| Crystal | Symmetry | Case | Functional | Change in distance of the outermost P atoms from the slab midplane on relaxation [angstrom] |
|---|---|---|---|---|
| NiTiP (2 1 0) surface | Pnma, #62 | top layer P, then Ti | r²SCAN | 0.01 |